Task: estimate the DFT (PBEsol) result for PbGe (F4̄3m, cubic).
Answer: electronic DOS in a window of about ±0.2 eV centered on the Fermi energy 0.170 states/eV per atom and average vF 8.313 10⁵ m/s

Q: What does RPBE give for SrAl2Si2 (P-3m1) (at 1.5 GPa)?
A: The electronic DOS in a window of about ±0.2 eV centered on the Fermi energy is 0.128 states/eV per atom.